Calculated properties

monoclinic GeSi$_7$C$_7$Sn (Cm), neutral Si vacancy (site 4 of 7), 48-site supercell by SG4 => DOS within ~0.4 eV of E$_F$ 0.107 states/eV per atom
Rh2ZnB (P21/m) by r²SCAN => cell parameter a 2.903 Å, unit-cell edge length b 5.673 Å, lattice constant c 5.922 Å, density 9.905 g cm⁻³, mean NN distance 2.234 Å, mean nearest-neighbour (NN) distance of rhodium for a coordination number of 3 2.167 Å
monoclinic Ca$_2$AuP (calcium gold phosphide) (Cm) by HSE06 => B$_0$ 37 GPa
tetragonal Zn$_2$GeSiP$_4$ (I-4), B at the Si position, site fraction 1/4 by HSE06 (remark: doubtful: it includes the strain energy of another functional's geometry) => energy of substitution 1.73 eV
triclinic MgV$_4$O$_{10}$ (magnesium vanadium oxide) (P-1), Mo at the vanadium position (4-fold site), site fraction 1/8 by r²SCAN => total spin moment per cell 5 Bohr magnetons, maximum atom-resolved spin moment 1.186 Bohr magnetons
Ta2NbCo2Cu (I4/mmm) by PBEsol => formation energy per atom -0.05 eV/atom
cubic Hf$_3$N$_4$ (I-43d), La at the Hf position, site fraction 1/12 by HSE06 (remark: doubtful: the k-mesh, or the interpolation on it, may be too coarse) => theoretical widest DOS gap near the Fermi level E$_F$ 1.727 eV; vs expt.: undoped Hf3N4 (cubic (c-Hf3N4), I-43d): band gap 1.8 eV
CoS2O6F2 (P-3), neutral F vacancy, 33-atom cell by PBEsol+DMFT => maximum PM-phase persistent d-shell moment 2.852 Bohr magnetons, instantaneous d-shell moment (maximum over sites) 2.881 Bohr magnetons
orthorhombic ZnTe (zinc telluride) (C222) by PBEsol+D3 => theoretical energy band gap 0.82 eV; vs expt.: ZnTe (F-43m): band gap 2.3 eV (bulk)
monoclinic Y$_2$I$_3$ (yttrium iodide) (C2/m), neutral Y vacancy (9-fold site), 30-site supercell by r²SCAN => total spin moment per cell 3 Bohr magnetons, maximum atom-resolved spin moment 0.550 Bohr magnetons
trigonal SrMg$_2$P$_2$O$_8$ (P-3) by SevenNet-0 (machine-learned potential) (remark: without LO-TO splitting) => highest phonon wavenumber at q = 0 (without LO–TO splitting) 1144 1/cm
monoclinic Cd$_5$ZnS$_3$Te$_3$ (Cm), neutral interstitial Cd, 36-atom host supercell, chemical potentials taken from the elemental phases by PET-OMat-S+D3(BJ) (machine-learned potential) => defect formation enthalpy ΔH$_f$ 1.57 eV